Si$_2$(CN$_2$)N$_2$ (space group Aea2) by r2SCAN+rVV10 → theoretical density 2.25 g/cm3, decomposition energy (negative if stable) 101 meV atom⁻¹, cohesive energy (E$_{coh}$) 6.02 eV atom⁻¹